First-principles data

r²SCAN gives Li2MgPd2ZnGa2 (space group P-4m2, tetragonal) a reflectance at 450 nm of 38 %, a reflectance at 550 nm of 63 %, a reflectance at 633 nm of 84 % and a reflectance at 650 nm of 85 %. r²SCAN predicts that Tc2Ru5Ir (space group Amm2, orthorhombic) has a reflectance at 450 nm of 72 %, a reflectance at 550 nm of 69 %, a reflectance at 633 nm of 65 % and a reflectance at 650 nm of 64 %. r²SCAN predicts that MgIrPdIn (space group F-43m, cubic) has a reflectance at 450 nm of 49 %, a reflectance at 550 nm of 57 %, a reflectance at 633 nm of 58 % and a reflectance at 650 nm of 59 %. r²SCAN predicts that YAu3Si2 (space group C2/m, monoclinic) has a reflectance at 450 nm of 48 %, a reflectance at 550 nm of 52 %, a reflectance at 633 nm of 55 % and a reflectance at 650 nm of 55 %.